Simulation summary

Task: estimate the M06-SX result for AlInB8P6Sb4 [Pm] (+2% uniaxial strain along [010]).
Answer: calculated bandgap energy 0.8 eV

Task: estimate the DFT-HSE06 result for Al₄NiTi [I2₁2₁2₁].
Answer: calculated bandgap energy 0.0 eV

Q: What does MS0 give for ZnSnPb₂S₄ [Pm] (8 GPa)?
A: The calculated bandgap energy is 0.6 eV.

Task: estimate the DFT-r2SCAN result for RhRb₅TeO₂ [P4/mmm].
Answer: calculated bandgap energy 1.5 eV

Task: estimate the DFT-PBEsol result for SnCdBeGeP₄ [I-4].
Answer: calculated bandgap energy 0.6 eV

Q: What does HSE06+D3 give for C3IN [P21/m]?
A: The calculated bandgap energy is 4.4 eV.

Q: What does BEEF-vdW give for Mo₂Hf₃C₂N₃ [R3m] (5 GPa)?
A: The calculated bandgap energy is 0.0 eV.

Task: estimate the DFT-r2SCAN result for TiSi₄C₅ [R3m] (ε_[1-100] = -1%, uniaxial).
Answer: calculated bandgap energy 1.2 eV

Task: estimate the DFT-HSE06 result for ZnO [R3m] (-1% isotropic strain within the (10-10) plane).
Answer: calculated bandgap energy 2.4 eV
In experiments on unstrained ZnO (phase not stated), the band gap is 3.4 eV (bulk, experimental value).

Q: What does DFT-HSE06 give for Al₄Ga₃InN₈ [P3m1] (12 GPa)?
A: The calculated bandgap energy is 2.8 eV.

Q: What does HSE06@PBE give for Sb₂O₃ [Pccn]?
A: The calculated bandgap energy is 2.8 eV.
As measured, it has an optical gap of 3.3 eV (orthorhombic).

Task: estimate the M11 result for C₄H₁₁NO₂Te [Pmn2₁] (6 GPa).
Answer: calculated bandgap energy 8.8 eV

Q: What does DFT-PBEsol give for In₅N₂Sb₃ [Imm2] (at the lattice parameters of In₅N₂As₃)?
A: The calculated bandgap energy is 0.0 eV.

Task: estimate the r2SCAN+SOC result for Mg3PdAu5Zn3 [Imm2] (+1.5% uniaxial strain along [100]).
Answer: calculated bandgap energy 0.0 eV

Task: estimate the DFT (LDA) result for SrMnP [P4/nmm] (at 1.5 GPa).
Answer: calculated bandgap energy 0.0 eV

Q: What does DFT-r2SCAN give for Rb₄O₈ICl₃ [Imm2] (ε_[010] = +2%, uniaxial)?
A: The calculated bandgap energy is 1.9 eV.

Q: What does DFT-HSE06 give for ordered Cd₀.₈Zn₀.₂S [I-4m2]?
A: The calculated bandgap energy is 2.3 eV.

Q: What does B1WC give for AlAuSe₂ [R-3m]?
A: The calculated bandgap energy is 2.0 eV.

Q: What does SOGGA give for SnPb₇S₆Se₂ [C2/m] (-1.5% biaxial strain parallel to (100), zero out-of-plane strain)?
A: The calculated bandgap energy is 0.0 eV.

Q: What does HSEsol give for NbZr₅C₅ [C2/m]?
A: The calculated bandgap energy is 0.0 eV.

Task: estimate the HISS+SOC result for C₅H₈Te₃ [C2/c] (4 GPa).
Answer: calculated bandgap energy 1.0 eV

Task: estimate the HSE03 result for L10 PtFe (4 GPa).
Answer: calculated bandgap energy 0.0 eV

Q: What does vdW-DF-cx give for Pb₃HgSe₂Te₂ [Cmmm] (+2.4% isotropic strain within the (010) plane)?
A: The calculated bandgap energy is 0.0 eV.

Task: estimate the HSE06+D3 result for Rn [Fm-3m] (face-centered cubic starting structure).
Answer: calculated bandgap energy 6.1 eV